## glassy Ga2O3, Ga atom (bonded to 4 O and 1 H; to 5 O without the defect; 1.98 Å from the defect) at an O vacancy holding two H (charge 0; as two H on metals; the missing O was bonded to 3 Ga; nearest metals Ga at 1.7 Å, Ga at 2.1 Å, Ga at 2.9 Å, Ga at 3.2 Å and Ga at 3.5 Å)
r2SCAN results
remark: not checked against measurements; a learned potential made the glass; with the core hole its sign may differ
initial-state Ga 1s binding-energy shift (relative to its element's mean in the defect-free film): 0.59 eV
initial-state Ga 1s binding-energy shift (relative to the same atom without the defect): 0.55 eV

## MnCl2(10-14), reaction Mn* + 2 Cl* + HBr(g) → Mn vacancy + MnClBr(g) + HCl(g) at a top Mn atom (originally bonded to 5 Cl), 1.58 nm² cell
r2SCAN+rVV10 results
remark: this method missed its lab check on which materials etch
overall reaction energy per atom removed: 2.71 eV